r2SCAN+SOC gives FeGeSe [P21/c] a valence spin splitting of 0.00 meV, a valence spin splitting coefficient α of 0.00 eV Å, a conduction spin splitting of 0.00 meV and a conduction spin splitting coefficient α of 0.00 eV Å.